Simulation summary

[GGA-PBEsol] K2HgTe2 (C2/m): m_e* = 0.27 m_0
[LDA] SrCaRuH6 (F-43m): m_e* = 0.66 m_0
[r²SCAN+D3(BJ)] GeSbTe (Pnna), 2D slab, layer number N = 1: m_e* = 1.37 m_0
[LDA] CuI (P-3m1): m_e* = 0.20 m_0 [observed: CuI (F-43m): electron mass = 0.33 m_e (weighted average over directions)]
[GGA-PBEsol] Ca2MgPAs (Cmc21): m_e* = 0.34 m_0
[SOGGA] CsClF (I4/mmm): m_e* = 1.92 m_0
[GGA-PBEsol] Sr3Ta2O8 (R-3m): m_e* = 0.42 m_0
[r²SCAN] cesium hexafluorobromate (R-3m) (remark: doubtful): m_e* = 2.82 m_0
[rVV10] Sb4S2SeTe3 (Cm): m_e* = 0.50 m_0
[TASK] Sr2SiGeH12 (R-3m): m_e* = 0.35 m_0
[HISS] YSI (Pmmn), sheet, 1 layer (remark: doubtful): m_e* = 0.53 m_0
[PBEsol+D3(BJ)] SrTlO2Br (P21/m): m_e* = 0.52 m_0
[GAM] Pb6Se5Te (C2/m) (remark: doubtful): m_e* = 0.15 m_0
[r²SCAN] SrNiH6 (R-3m): m_e* = 0.44 m_0
[r²SCAN] Rb3RhCl5F (Cm) (remark: doubtful): m_e* = 2.09 m_0
[GGA-PBEsol] Ba2AsH (P4/nmm): m_e* = 0.22 m_0
[r²SCAN+D3(BJ)] ZrS2 (R-3m), sheet, 2 layers: m_e* = 0.51 m_0
[GGA-PBEsol] Cs4Te5Se (Cm): m_e* = 0.37 m_0
[MS1] Ca2LaInSe4 (P2/m) (remark: doubtful: the gap is so narrow that the bands may be inverted): m_e* = 0.55 m_0
[GGA-PBEsol] NaPbIrH6 (F-43m): m_e* = 0.48 m_0
[r²SCAN+rVV10] BaPb2SrO4 (Cmmm) (remark: doubtful): m_e* = 0.16 m_0
[LDA] ScSbSe2S (Pm): m_e* = 0.89 m_0
[r²SCAN] Ac4Cu4O4Se3S (I4mm): m_e* = 0.25 m_0
[LDA] WMoO6 (Pm) (remark: doubtful): m_e* = 0.77 m_0